a-SiO$_{2}$ slab with 4.1 surface OH per nm², tetrakis(tert-butoxo)hafnium adsorbed on a full inhibitor layer of trimethoxy(propyl)silane (bound by Si(nPr)(OMe)3 + H* → SiC5H13O2* + CH4O; 2.8 per nm²), less one molecule per cell,, 1.45 nm² supercell by HSE06-D3(BJ)//r²SCAN+rVV10 (remark: not checked against measurements; crowded by its periodic images; one patch of a glass that a learned potential made; the slab has a lower form) → molecular adsorption energy (negative if bound) -1.02 eV
electron-impact dissociative attachment of SnClI$_{3}$ gas forming SnClI$_{2}$ and I⁻ by CCSD(T)//ωB97X-D3(BJ) (remark: not checked against measurements) → thermochemical threshold at 0 K -0.64 eV
a-Al$_{2}$O$_{3}$ slab with 7.2 surface OH per nm², reaction [C6H5N]H* + HfCl4 → [C6H5N]HfCl3* + HCl at a full inhibitor layer of aniline (bound by aniline + OH* → C6H6N* + H2O; 4.5 per nm²), less one molecule per cell,, 1.11 nm² surface unit cell, gas-phase pressure of 10 Pa by transition-state theory on ωB97M-V//r²SCAN+rVV10 (remark: not checked against measurements; one patch of a glass that a learned potential made; the slab has a lower form; with estimated vibrations) → log k (base 10, k in s⁻¹) for the surface reaction from the adsorbed state at 250 °C -4.1
substitutional Ge atom in the top layer of Pd(100) by r²SCAN+rVV10 on rescaled rev-vdW-DF2 geometries (remark: the same calculation in rev-vdW-DF2 missed its lab check on pure metals) → substitution energy E$_{sub}$ (Ge on the Pd site, elemental solid reference states) -2.08 eV, energy of segregation from the corresponding site 3.9 Å deep to this site (negative if favorable) -0.29 eV
star-C4 adsorbed on Al/Ni-terminated NiAl(110), star-C4: three bare carbon atoms around a fourth by RPBE//rev-vdW-DF2 (remark: the same calculation in rev-vdW-DF2 missed its lab check) → ΔE$_{form}$ (ref. CH$_{4}$(g) and H$_{2}$(g)) 10.65 eV
InGaZnO4 (space group P2/m), Sn on Ga's site next to interstitial O, Ga and Zn ordered in rows, charge 0, spin 1/2, about C1 symmetry, nucleus: Zn with 5 O at 1.94 to 2.14 Å, 2.14 Å from the atom with the most spin, mean of 2 alike by HSE06 hybrid DFT (remark: this charge is never the stable one) → N↑ − N↓ in the atom's Voronoi cell -0.005 electrons, site-projected net spin of s character (PAW sphere) -0.006 electrons, site-projected net spin of p character (PAW sphere) -0.006 electrons, d-orbital spin population in the atom's PAW sphere 0.007 electrons
amorphous HfO2 with 6.7 OH per nm², full inhibitor layer of butyl(dimethylamino)dimethylsilane (bound by SiMe2(nBu)(NMe2) + H* → SiC6H15* + C2H7N), 1.19 nm² cell, 2.5 molecules per nm² by rev-vdW-DF2//r²SCAN+rVV10 (remark: r2SCAN+rVV10 missed its lab check on layers' densities and losses; one patch of a glass that a learned potential made) → average reaction energy per molecule -1.01 eV, ΔE$_{rxn}$ for re-adsorbing the most weakly bound molecule -0.88 eV
zinc-blende GeSi (space group F-43m), I on Ge's site by r2SCAN meta-GGA (remark: this charge state isn't settled) → nearest-neighbour distance d$_{NN}$ of I (neighbour: Si), charge -1 2.64 Å, distance of the I atom from the lattice site, charge -1 0.11 Å
gas-phase dissociative electron attachment e⁻ + ZnH(SMe) → Zn(SMe) + H⁻ by PBE0-D3(BJ)//ωB97X-D3(BJ) (remark: not checked against measurements) → thermochemical threshold at 0 K 2.57 eV
amorphous In-Ga-Zn oxide (In:Ga:Zn = 2:2:1), O atom (bonded to 2 In, 1 Ga and 1 Zn at 1.92 to 2.37 Å), defect-free, quenched sample 7 by r²SCAN with semicore states (remark: such values missed their lab check; a learned potential made the glass) → nuclear quadrupole coupling constant C_Q of ¹⁷O 3.55 MHz
reaction MoCp(CO)2(NO)* → Mo(cyclo[CCHCHCHCH])(CO)2(NO)* + H* on Mo(110) by harmonic transition-state theory on rev-vdW-DF2 (remark: this method missed its lab check on barriers; a ligand is bound by another atom than usual; it probably has a faster way to split) → log10 of the backward rate constant in site⁻¹ s⁻¹ at 300 °C and unit coverages -7.5
NH$_{2}$NH* dissociation to NHNH* + H* at the (10$\bar{1}$5) surface of ruthenium by optB88-vdW//rev-vdW-DF2 (remark: the same calculation in rev-vdW-DF2 missed its lab check) → reaction barrier measured from the adsorbed reactant 0.87 eV
β-silicon nitride (space group P6$_{3}$/m), tantalum at an interstitial site, charge +1, spin 1, about S6 symmetry, nucleus: Si with 4 N at 1.72 to 1.76 Å, 3.48 Å from the atom with the most spin, mean of 6 alike by DD-PBE0 on HSE06 geometries (remark: the isotropic part lacks core polarization) → Fermi-contact hyperfine coupling a for silicon-29 -6.95 MHz, axial component b of the ²⁹Si hyperfine tensor (A∥ = a + 2b) -0.42 MHz
clean Rh(111), C atom (bonded to H, 2 C and Ru; C-C 1.45 to 1.46 Å, C-Ru 2.09 Å) of intact adsorbed Ru(EtCp)2, 1.01 nm⁻² coverage by r²SCAN+rVV10 (remark: partly dissociated, with a bond stretched by over 18%) → r(C-H) 1.09 Å, vertical position with respect to the top non-H surface atom prior to adsorption 3.3 Å
two-atom system of uncharged V and Cu in free space, lowest-lying state found, unrestricted orbitals by scalar-relativistic r²SCAN → ⟨S**2⟩ at r = 1.1 Å 6.02, ⟨S**2⟩ at r = 1.2 Å 6.02, ⟨S**2⟩ at r = 1.3 Å 6.02, ⟨S**2⟩ at r = 1.4 Å 6.03, ⟨S**2⟩ at r = 1.5 Å 6.04, ⟨S**2⟩ at r = 1.6 Å 6.06
gaseous aluminium trichloride (AlCl3), Cl atom (bonded to Al; one of 3 alike), free molecule by RPBE ΔSCF on r²SCAN+rVV10 geometries (remark: its lab check passed, but lacked some of these elements) → Cl 2p3/2 photoelectron peak position on a vacuum-referenced binding-energy scale calibrated with one experimental line 206.34 eV, Cl 2p3/2 core-level shift with respect to H-bound Cl in gaseous HCl -1.05 eV
an O vacancy with added N near the interface of amorphous SiO2 on amorphous InGaZnO4 (model 2), 2.3 Å into the amorphous InGaZnO4 from interface 1 by TASK (remark: one site in one model; shallow levels aren't counted; includes a wider rearrangement of the stack) → stable charge state at the a-InGaZnO$_{4}$ VBM 3 e, stable charge state at the CBM of amorphous InGaZnO$_{4}$ -1 e
polar orthorhombic (Pca21) HfO2 with La on 6.25% of the cation sites and Mo on 3.12% of the cation sites, stress-free, one quasi-random Hf29La2MoO64 cell, single domain, axis 1 the long one and 3 along the polarization as counted from fluorite by DFT (PBEsol) (remark: not checked against measurements) → elastic constant C$_{44}$ 84 GPa, elastic constant C$_{55}$ 78 GPa, elastic constant C$_{66}$ 115 GPa
aqueous-phase Si–N bond breaking by H$_{3}$PO$_{4}$ in silicon nitride modeled by the SiF$_{3}$-NHSiH$_{3}$ cluster, plus 3 explicit H2O, etchant conc. 1 M, proceeding associatively on a path other than the lowest found by ωB97M-V/SMD//B3LYP-D4 (remark: this method missed its lab check; rough, as a constrained structure stands in for a saddle; ωB97M-V's Si-N barriers are far below those from measured etch rates) → activation free energy at 25 °C (largest rise from the reactants or any earlier minimum) 48.8 kJ mol⁻¹
a-In–Ga–Zn–O with cation ratio In:Ga:Zn = 4:1:1, O atom (neighbours Ga at 1.94 Å (which has 5 O), Zn at 2.05 Å (4 O), In at 2.21 Å (5 O), In at 2.23 Å (6 O); 2.57 Å from the defect) at an O vacancy (charge +2; the missing O was bonded to 3 In and 1 Zn; nearest metals Zn at 2.1 Å, In at 2.4 Å, In at 2.7 Å, In at 2.8 Å and Ga at 3.2 Å), spectrum broadened by 1 eV, photon energies calibrated using the experimental ZnO peak by r²SCAN with a full core hole (remark: not checked against measurements; a learned potential made the glass; includes a lasting rearrangement of the glass) → absolute height of the 1st of 2 peaks in the oxygen K-edge absorption spectrum 1.08 Mb, peak absorption cross section at the oxygen K edge (2nd peak out of 2) 0.82 Mb
HfCl$_{3}$ + F⁺ + 2e⁻ channel in the electron ionization of gas-phase HfFCl$_{3}$ by B2GP-PLYP-D3(BJ)//ωB97X-D3(BJ) (remark: not checked against measurements) → thermochemical threshold at 0 K 24.22 eV
two-atom system of uncharged B and I in free space, lowest-lying state found, unrestricted orbitals by scalar-relativistic r²SCAN (remark: the basis may hold a barely bound electron too tightly) → ⟨S**2⟩ at r = 0.15 Å 2.00
fluorinated wurtzite ZnO(10-10), with 11.9 F per nm², ligand transfer F* + GeCl4 → Cl* + GeFCl3, which hands Cl to a top Zn atom (originally bonded to 4 F and 1 O), 1.34 nm² cell by rev-vdW-DF2//r²SCAN+rVV10 (remark: not checked against measurements; the surface is metastable, as it has a lower form) → reactant adsorption energy before reaction (negative means binding) -0.40 eV, E$_{rxn}$, isolated reactants to isolated products -0.41 eV, ΔE from separated reactants to adsorbed products, prior to desorption -0.76 eV, ΔE$_{des}$ of the gaseous product 0.35 eV
clean W(110), reaction [CH2O]* + Mo(NtBu)2(NMe2)2 → NMe2* + [CH2O]Mo(NtBu)2(NMe2)* (Mo(NtBu)2(NMe2)2 = bis(tert-butylimido)bis(dimethylamido)molybdenum) at a full inhibitor layer of trimethoxy(propyl)silane (bound by Si(nPr)(OMe)3 → SiC5H13O2* + CH2O* + ½ H2; 2.0 per nm²), less one molecule per cell,, 1.48 nm² surface unit cell, gas-phase pressure of 10 Pa by transition-state theory on optB88-vdW//r²SCAN+rVV10 (remark: not checked against measurements; an unconfirmed saddle; the product can fall back, so it assumes a further step that takes 1 s; the reference layer relaxed to a lower form; with estimated vibrations) → log10 of the net rate per site in s⁻¹ at 150 °C, for this reaction in the absence of competing ones 1.2, log10 of the net rate per site in s⁻¹ at 250 °C, for this reaction in the absence of competing ones -1.3, log10 of the net rate per site in s⁻¹ at 350 °C, for this reaction in the absence of competing ones -4.2